DFT results

## gaseous CrO2(OH)2⁻, doublet, anion of: dihydroxodioxochromium
ωB97X-D3(BJ) results
highest hydroxo-ligand spin population (Hirshfeld): 0.04